Calculated properties

- (0001) facet of LaF3, ligand transfer F* + HBr → Br* + HF, which hands Br to a top La atom (originally bonded to 9 F), 1.33 nm² cell: rev-vdW-DF2//r²SCAN+rVV10 (remark: not checked against measurements) pre-reaction adsorption energy, negative for a bound state -0.42 eV, reaction energy from the separated reactants to the separated products -0.15 eV, energy change from the separated reactants to the products as adsorbed, desorption not included -0.61 eV, energy of the desorbed gaseous product relative to its adsorbed state 0.47 eV
- wurtzite aluminum nitride in P63mc, complex formed by a Ca atom occupying an Al lattice site and a Ge atom occupying an Al lattice site, charge +1, spin 1/2, about C1 symmetry, nucleus: Al with 4 N at 1.86 to 1.90 Å, 1.9 Å from the atom with the most spin, the higher in isotropic coupling's size of 2 such: r²SCAN on HSE06 geometries ²⁷Al quadrupolar coupling constant 5.71 MHz, net unpaired spin inside the atomic Voronoi polyhedron -0.006 electrons
- uncovered (111) face of iridium, surface Ir atom (bonded to 9 Ir, and to Cl and W of the adsorbate; 0.1 Å above the adsorbate-free surface's top heavy atom; one of 2 alike) beside the adsorbed product of the step WCl4* → WCl3* + Cl* (earlier: WCl5 dissociates at its bond to Cl), coverage 0.98 per nm²: r²SCAN+rVV10 (remark: the product may have lower forms) lower end of the Ir–Ir bond-length range 2.71 Å, max. Ir-Ir bond distance 2.81 Å, surface–adsorbate Ir–Cl bond length 2.40 Å, surface–adsorbate Ir–W bond length 3.12 Å
- m-zirconium oxide, complex formed by a Ca atom occupying a Zr lattice site and a Ti atom occupying a Zr lattice site, charge -2, atom: O with 1 Ti at 1.79 Å, 1 Zr at 2.16 Å and 1 Ca at 2.31 Å, 1.8 Å from the defect: DFT-r2SCAN net Bader charge on O in the ground state -1.18 e, change in O Bader charge relative to the perfect crystal 0.12 e
- reaction Al(dmap)* → Al* + dmap* on Al/Cu-terminated η2-CuAl(001) (axes b < c < a), dmap: 1-dimethylamino-2-propoxide: RPBE//rev-vdW-DF2 (remark: DFT didn't follow the whole path) activation barrier relative to the adsorbed reactant 1.23 eV
- gaseous GaMe2(OH2), name: aquadimethylgallium: binary-encounter-Bethe (BEB) theory on G0W0 levels//ωB97X-D3(BJ) (remark: not checked against measurements) total ionisation cross section σ_ion for 50 eV electrons 12.6 Å², total ionisation cross section σ_ion for 70 eV electrons 13.2 Å², total ionisation cross section σ_ion for 100 eV electrons 12.8 Å², total ionisation cross section σ_ion for 200 eV electrons 10.3 Å², total ionisation cross section σ_ion for 500 eV electrons 6.27 Å², total ionisation cross section σ_ion for 1000 eV electrons 3.91 Å²
- Ti-O cleavage reaction in the wet etch of Ti silicate by aqueous OH⁻ (model cluster Ti(OSiH3)2(OH)-OSiH3), 3 further explicit waters, etchant at 1 mol/L, hydrolysis: r²SCAN-D4/SMD//B3LYP-D4 (remark: this method missed its lab check; the metal has fewer neighbors than in many solids, so may react far more easily than its film; the metal may hold too few waters; ωB97M-V's barriers on metals are below measured ones; forms with a further bridge, which can be much lower, were left out) Gibbs free energy barrier at 25 °C (largest rise from the reactants or any preceding minimum) 28.5 kJ mol⁻¹, log10 of the pseudo-first-order Eyring rate constant per bond in s⁻¹ at 25 °C and 1 mol/L etchant 7.8
- the first transition state in the aqueous cleavage of the Si-C bond of SiF3-CH2Si(OH)3 (a cluster model of SiC or SiCO) by OH⁻, 3 further explicit waters, etchant at 1 mol/L, associative path; at this point: 2 Si-O bonds form and H transfer: ωB97M-V/SMD//B3LYP-D4 Si–C(leaving group) Wiberg bond index 0.79, IAO charge on the central Si atom 1.91 e, q_IAO(leaving C) -1.17 e